HSE06 run on ordered ZrTe0.25S0.75Se, freestanding sheet (remark: doubtful: it includes the strain energy of another functional's geometry) finished: E_mix (reference: ZrSSe and ZrTeSe sheets of the same type) = -2.124 meV per atom